| compound | symmetry | system | functional | remark | result |
|---|---|---|---|---|---|
| ZrCuGa(010) | Pnma | film thickness 8.3 Å | GAM | - | electronic density of states near the Fermi level (within about 0.2 eV) 0.925 states/eV per atom |
| rock-salt GaTe(110) | - | film thickness 6.1 Å | TASK | - | electronic density of states near the Fermi level (within about 0.2 eV) 0.451 states/eV per atom |
| CaMg₅Y₄(101) | P4/mmm | film thickness 11.1 Å | DFT-PBEsol | - | electronic density of states near the Fermi level (within about 0.2 eV) 1.226 states/eV per atom |
| LaSc5Zn4 | - | (101) film, about 10 Å thick (on the ordered crystal's own axes), with Mg for the outermost Sc | DFT-HSE06 | - | electronic density of states near the Fermi level (within about 0.2 eV) 0.625 states/eV per atom |
| CaLa₂Zn(110) | P4mm | film thickness 5.2 Å | r²SCAN+SOC | - | electronic density of states near the Fermi level (within about 0.2 eV) 1.171 states/eV per atom |
| La₃Pd₂CuAl₃ | P-62m | - | BLYP | - | electronic density of states near the Fermi level (within about 0.2 eV) 0.600 states/eV per atom |
| AuInBi(11-20) | P3m1 | film thickness 9.4 Å | DFT-HSE06 | doubtful | electronic density of states near the Fermi level (within about 0.2 eV) 0.320 states/eV per atom |
| Ti₇Cr₆(10-11) | R-3m | film thickness 8.2 Å | DFT-r2SCAN | - | electronic density of states near the Fermi level (within about 0.2 eV) 1.165 states/eV per atom |
| rutile-type IrO₂(101) | - | film thickness 7.7 Å | r²SCAN+D3(BJ) | - | electronic density of states near the Fermi level (within about 0.2 eV) 0.505 states/eV per atom |
| Ru₂Si | - | (010)-oriented film, approximately 8 Å thick | DFT-HSE06 | - | electronic density of states near the Fermi level (within about 0.2 eV) 0.344 states/eV per atom |
| BaAg₂InSe₄(100) | I-42m | film thickness 10.8 Å | DFT-r2SCAN | - | electronic density of states near the Fermi level (within about 0.2 eV) 0.487 states/eV per atom |
| TaNi₂Ga(110) | Fm-3m | film thickness 10.4 Å | DFT-HSE06 | - | electronic density of states near the Fermi level (within about 0.2 eV) 0.354 states/eV per atom |
| La₂BiTe(101) | I4₁/amd | film thickness 11.6 Å | DFT-HSE06 | - | electronic density of states near the Fermi level (within about 0.2 eV) 0.348 states/eV per atom |
| Zr₃Se₂(100) | I4/mmm | film thickness 5.5 Å | DFT-r2SCAN | doubtful | electronic density of states near the Fermi level (within about 0.2 eV) 0.714 states/eV per atom |
| HfRuPdGa | I-4m2 | - | optB88-vdW | - | electronic density of states near the Fermi level (within about 0.2 eV) 0.274 states/eV per atom; mean Fermi speed 6.811 10⁵ m/s |
| Ta₃W₂Mo | P3m1 | - | r²SCAN+SOC | - | electronic density of states near the Fermi level (within about 0.2 eV) 0.844 states/eV per atom |
| ordered Ta₀.₅Nb₀.₅Co(010) | P2₁/m | film thickness 5.9 Å | vdW-DF2 | - | electronic density of states near the Fermi level (within about 0.2 eV) 1.133 states/eV per atom |
| Zn₃In | - | (001)-oriented film, approx. thickness 8 Å, Al instead of the outermost In | DFT-PBEsol | - | electronic density of states near the Fermi level (within about 0.2 eV) 0.339 states/eV per atom |
| Mn₂Fe(001) | C2/c | film thickness 7.8 Å | vdW-DF-cx | - | electronic density of states near the Fermi level (within about 0.2 eV) 1.062 states/eV per atom |
| LaAuZnAs₂ | P3m1 | - | r²SCAN+SOC | - | electronic density of states near the Fermi level (within about 0.2 eV) 0.047 states/eV per atom |
| Sc4FeBi | C2/c | (001) surface, 5.2 Å film | r²SCAN+SOC | - | electronic density of states near the Fermi level (within about 0.2 eV) 0.690 states/eV per atom |
| Ca₂YZn₃ | - | (110)-oriented film, approximately 8 Å thick | MS-B86bl | - | electronic density of states near the Fermi level (within about 0.2 eV) 0.969 states/eV per atom |
| CaPt2 | P63/mmc | (10-10) surface, 9.3 Å film | r²SCAN+SOC | - | electronic density of states near the Fermi level (within about 0.2 eV) 0.723 states/eV per atom |
| GaAl₄N₂As₃ | R3m | - | HISS | - | electronic density of states near the Fermi level (within about 0.2 eV) 0.025 states/eV per atom |